A Cl atom occupying an O lattice site in cubic La2O3 was studied in HSE06 hybrid DFT (remark: this charge state isn't settled), where its nearest-neighbour Cl–La distance, charge state +1 equals 2.70 Å, its off-center displacement of Cl (charge state +1) equals 0.43 Å, its nearest-neighbour Cl–La distance, charge state 0 equals 2.70 Å and its off-center displacement of Cl (charge state 0) equals 0.45 Å.